Calculated properties

## Al$_2$Ge$_2$O$_7$ [P2/m], (101) facet
r²SCAN results
γ$_{surf}$: 1.22 J/m^2